{"formula": "polar orthorhombic ZrO₂ (space group 29) with cation-site Sc at 6.25% and compensating O vacancies on 1.56% of the O sublattice", "case": "in-plane cell vectors of the polar phase's (001) plane scaled by -2% biaxial strain, own orientation of lowest energy, one special quasi-random Zr₃₀Sc₂O₆₃ cell", "xc": "r2SCAN+rVV10", "remark": "not checked against measurements", "pseudocubic short-axis length [angstrom]": 4.959, "pseudocubic lattice parameter bpc, with apc ≤ bpc ≤ cpc [angstrom]": 5.155, "longest pseudocubic lattice constant [angstrom]": 5.285}
{"formula": "Sigma 17 (530)[001] symmetric tilt CSL boundary in iron (BCC)", "xc": "r²SCAN", "remark": "not checked against measurements", "perfect-crystal cleavage energy for the planes of the boundary [J/m2]": 5.10}
{"formula": "gaseous SeO2Cl2", "case": "name: dichlorodioxoselenium", "xc": "ωB97X-D3(BJ)", "E_ZPE [eV]": 0.266, "lowest harmonic vibrational wavenumber [1/cm]": 169, "highest ν_harm [1/cm]": 1094}
{"formula": "amorphous SiO2 with 4.1 Si-CH3 per nm²", "case": "C atom (in a molecule with no bond to the surface; bonded to 3 H and C; 1.5 Å above the adsorbate-free surface's top heavy atom) of intact adsorbed (3-aminopropyl)triethoxysilane, coverage 0.69 per nm²", "xc": "r2SCAN ΔSCF on r2SCAN+rVV10 geometries", "remark": "not checked against measurements; one small patch, and a learned potential made the glass", "core-level C 1s binding-energy shift (relative to C bonded to 3 H and C in gaseous APTES) [eV]": -0.88, "initial-state part of the C 1s shift (relative to C bonded to 3 H and C in gaseous APTES) [eV]": -0.25, "final-state (screening) part of the C 1s shift (relative to C bonded to 3 H and C in gaseous APTES) [eV]": -0.63}
{"formula": "β-gallium(III) oxide", "sg": "C2/m", "case": "Hf incorporated on the Ga sublattice, octahedral Ga position, defect charge +1, N_defect = 1 x 10^20 cm^-3, carrier scattering of phonons omitted", "xc": "HSE06 (partly with r2SCAN force constants) + T-matrix and Boltzmann transport", "remark": "the same calculation in r2SCAN missed its lab check on dopants that give free carriers; the defect's scattering is probably a little low; the longest shear waves are probably too slow", "mean phonon-defect scattering rate at 1 THz (force-constant perturbation only) [ns⁻¹]": 0.072}
{"formula": "wurtzite CoO(0001) with 5.7 bridging OH per nm² (a model of cobalt's native oxide)", "case": "reaction MoCl5 → MoCl5* (between the inhibitors) at a full inhibitor layer of aniline (bound by aniline + OH* → C6H6N* + H2O; 3.6 per nm²), 1.40 nm² cell", "xc": "rev-vdW-DF2//r2SCAN+rVV10", "remark": "not checked against measurements; this method nearly closes the oxide's gap", "final-state energy with products adsorbed, relative to reactants at infinite separation [eV]": -2.46}
{"formula": "rhodium metal", "sg": "Fm-3m", "case": "unsupported (100) film with a thickness of 0.76 nm, made, 4 atomic layers thick, [011] transport direction, T = 300 K", "xc": "PBEsol + non-self-consistent spin-orbit coupling on rescaled r2SCAN geometries", "remark": "not checked against measurements; functionals differ widely on its moments", "Sharvin conductance per width GSh/W at a Fermi-level offset of -0.2 eV [G₀/nm]": 19.4, "Sharvin conductance per width GSh/W at a Fermi-level offset of -0.1 eV [G₀/nm]": 21.5, "Sharvin conductance per width GSh/W at a Fermi-level offset of +0.1 eV [G₀/nm]": 18.3, "Sharvin conductance per width GSh/W at a Fermi-level offset of +0.2 eV [G₀/nm]": 15.0}
{"formula": "volume diffusion of Cd in fcc Cu", "xc": "PBEsol", "remark": "the same calculation in r2SCAN missed its lab check", "Arrhenius activation energy for diffusion, including any point-defect formation term [eV]": 1.83}
{"formula": "β-Si₃N₄(0001) with surface densities of 6.0 NH₂/nm² and 6.0 NH/nm²", "case": "etch step (*N)2Si(OH)2 + HCOOH(g) → (*N)Si(OCHO)(OH)2 + *NH (HCOOH breaking the Si-N back bond; once the site has reacted with 1 H2O; the site also has a dative bond to *NH2), cell area 1.50 nm²", "xc": "r2SCAN+rVV10", "r(Si–O) for the newly formed bond, product [angstrom]": 1.88, "r(N–H) for the newly formed bond, product [angstrom]": 1.01}
{"formula": "ZrO₂ in the tetragonal P42/nmc phase with 3.12% carbon substitution on the cation sublattice", "case": "stress-free, Zr₃₁CO₆₄ SQS supercell, one configuration", "xc": "HSE06", "remark": "not checked against measurements; the tetragonal cell is distorted, and is tetragonal only on average", "calculated Eg (counting any defect levels) [eV]": 5.74}
{"formula": "pristine Ru(0001)", "case": "ordered monolayer of the carboxylic acid C12H24O2 (R-COOH → RCOO* + ½ H2, R = undecyl), 5.29 molecules/nm², 1 per cell", "xc": "optB88-vdW on rev-vdW-DF2 geometries", "remark": "not checked against measurements; noisy by about 0.05 eV", "bare-substrate work function [eV]": 5.31}
{"formula": "isolated Cl⁰–Pb⁰ atom pair", "case": "lowest state found, impact parameter b = 0, vs. Ecm", "xc": "scalar-relativistic LDA", "remark": "not checked against measurements; lacks spin-orbit coupling, which matters here", "minimum approach distance at an energy of 1 eV [angstrom]": 1.820, "minimum approach distance at an energy of 3 eV [angstrom]": 1.755, "minimum approach distance at an energy of 10 eV [angstrom]": 1.610, "minimum approach distance at an energy of 30 eV [angstrom]": 1.401, "minimum approach distance at an energy of 100 eV [angstrom]": 1.117}